Computed values

SnPb5C4Ge2 (P3m1)
functional: optB86b-vdW
energy of formation: 1.02 eV/atom